Within HSE06, a (001) slab of PdYGe2 [No. 63] (film thickness 8.5 Å) (remark: doubtful: it includes the strain energy of another functional's geometry) is found to have a surface energy of 0.9 J/m2.

Sc2AsTe [No. 166] was studied in r2SCAN, where its formation energy equals -1.5 eV/atom.